DFT results

formula; space group; case; experiment; functional; remark; result
GaNaCs2H6; Fm-3m; -; -; DFT-PBEsol; -; cell volume per atom 15 Å3/atom
Pb2SBr2; R-3m; -; -; rVV10; -; "single-crystal elastic constant C13 18.11 GPa; single-crystal elastic constant C33 31.88 GPa; single-crystal elastic constant C44 12.71 GPa; ν_VRH 0.295"
ZnAgPd; I4mm; -; -; DFT-HSE06; doubtful: it relaxed to a cell whose proportions differ from the given one's by over 8%; calculated energy gap 0.0 eV
SnGaO3; P-31m; -; -; HLE16; -; "average high-frequency dielectric constant 3.562; zero-frequency electronic refractive index (directional average) 1.887"
Ir2In3; P-3m1; -; -; MS-PBEl; -; formation energy per atom -0.1 eV atom⁻¹
HgCd2S2Te; I-4m2; -; -; SevenNet-l3i5 (machine-learned potential); without LO-TO splitting; highest Γ-point phonon frequency 244 cm^-1
Al4InSb5; R3m; -; -; DFT-PBEsol; -; "direction-averaged hole mass mh (harmonic mean) 0.161 m_e; G_VRH 27.08 GPa; VRH-averaged elastic modulus E 69.09 GPa; single-crystal elastic constant C11 92.13 GPa; single-crystal elastic constant C12 33.30 GPa"
Ga2Ir3Sr; P6/mmm; -; -; rev-vdW-DF2; -; K0 158 GPa
In2Zn3O6; R3m; -; -; DFT (LDA); doubtful: it includes the strain energy of another functional's geometry; formation energy per atom -1.7 eV atom⁻¹
Ta2Pt; I4/mmm; -; -; DFT-PBEsol; -; cell volume per atom 17 Å3/atom
WC-type MoN; P-6m2; +2.4% shear strain between [11-20] and [0001]; -; DFT-HSE06; without LO-TO splitting; highest Γ-point phonon frequency 548 cm^-1
Ag2BaSiSe4; I222; -; Ag2BaSiSe4 (tetragonal, I-42m): band gap 1.83 eV; DFT-HSE06; -; calculated energy gap 1.3 eV